formula & symmetry & case & functional & remark & result \\
\hline
monoclinic Ti$_{2}$V$_{3}$C$_{4}$ & C2/m & - & GGA-PBEsol & - & energy of formation -0.7 eV per atom \\
Ru2GeSi & Fm-3m & - & optB86b-vdW & - & density of states within about 0.4 eV of the Fermi level 0.203 states/eV per atom \\
ZrRu2Si2 & - & (100) film, about 8 Å thick (on the ordered crystal's own axes), with Ni for the outermost Ru & r²SCAN & - & density of states within about 0.2 eV of the Fermi level 0.564 states/eV per atom; spin polarisation near the Fermi level 7.68 %; largest spin moment on one atom 0.286 μB \\
2H-cadmium(II) iodide & P-3m1 & nanosheet, 4 layers thick & r²SCAN+rVV10 & - & cleavage energy 0.2 J/m² \\
orthorhombic HfNb$_{2}$Sb & Cmcm & tin-for-antimony substitution ($\mathrm{Sn_{Sb}}$), Sn doping level: 25% & r²SCAN+SOC & - & density of states within about 0.4 eV of the Fermi level 0.674 states/eV per atom \\
InPd$_{4}$Sb$_{3}$ & - & (010) thin film, ~11 Å thick, indexed on the ordered crystal's axes, outermost Sb replaced by Bi & HSE & - & work function 4.7 eV \\
La3Pt2NiSn3 & P-62m & - & PBEsol+DMFT & - & largest lasting moment of a d shell in the paramagnet 0.060 μB; largest instantaneous moment of a d shell 0.994 μB; mass enhancement of the quasiparticles 1.062 \\
tetragonal Ti$_{4}$CoCu$_{3}$(100) slab & I4mm & 4.3 Å slab & HSE & - & density of states within about 0.2 eV of the Fermi level 0.484 states/eV per atom \\
LaLuW3O12 & Cc & - & LAK & - & median energy of the optical transitions 8.646 eV \\
hexagonal HfZrCS & P-6m2 & phosphorus-for-sulfur substitution ($\mathrm{P_{S}}$) (next to 6 Hf), 1-in-8 replacement & MS0 & doubtful: it includes the strain energy of another functional's geometry & substitution energy 0.8 eV \\
monoclinic Hf$_{5}$C$_{4}$O & C2/m & phosphorus-for-carbon substitution ($\mathrm{P_{C}}$) (site 1 of 2), 1-in-12 replacement & r²SCAN & - & density of states within about 0.4 eV of the Fermi level 0.212 states/eV per atom \\
rhombohedral Y$_{4}$PdAg$_{2}$Ga & R-3m & - & GGA-PBEsol & - & density of states within about 0.2 eV of the Fermi level 0.698 states/eV per atom; shear modulus (Hill average) 32.98 GPa; Young's modulus (Hill average) 87.09 GPa; elastic constant C11 126.8 GPa; elastic constant C12 62.18 GPa; elastic constant C13 53.25 GPa \\
monoclinic Sr$_{3}$In$_{4}$Al$_{2}$(010) slab & C2/m & 4.9 Å slab & r²SCAN & - & work function 2.8 eV \\
CuNiSbS3 & P212121 & (010) surface, 3.7 Å film & LDA & doubtful: it includes the strain energy of another functional's geometry & surface energy 0.8 J/m² \\
cubic CoPtSi & F-43m & - & MS-B86bl & doubtful: it includes the strain energy of another functional's geometry & energy of formation -0.5 eV per atom \\
monoclinic Sr$_{2}$CrNbO$_{6}$ & C2/m & neutral oxygen interstitial ($\mathrm{O_{i}}$), 30-atom simulation cell & WC & not the ground state & net spin moment of the cell 9 μB; largest spin moment on one atom 2.546 μB \\
InSbSe & - & nanosheet & r²SCAN+rVV10 & doubtful & electron affinity 3.8 eV \\
rhombohedral La$_{4}$Zn$_{2}$In & R-3m & neutral oxygen interstitial defect ($\mathrm{O_{i}}$), 28-atom simulation cell & HSE & - & density of states within about 0.4 eV of the Fermi level 0.701 states/eV per atom \\
Sm2OS2 & P21/c & - & GGA-PBEsol & - & volume 20 Å³ per atom \\
HgZnSe2 & Pna21 & (100) surface, 14.3 Å film & r²SCAN & - & ionization potential 5.7 eV \\
BaCu2Al3 & P6/mmm & neutral Cu-on-Al antisite, 36-atom cell & r²SCAN & - & density of states within about 0.4 eV of the Fermi level 0.383 states/eV per atom \\
rhombohedral MgHfN$_{2}$(10-10) slab & R-3m & 3.7 Å slab & HSE & - & ionization potential 4.2 eV \\
orthorhombic CdZn$_{2}$Te$_{3}$ & Cmc2$_{1}$ & - & r²SCAN+SOC & - & mean electron mass 0.10 electron masses \\
tetragonal ordered ZrAuAl$_{0.5}$Ga$_{0.5}$ & P-4m2 & - & LDA & - & mean electron mass 0.35 electron masses \\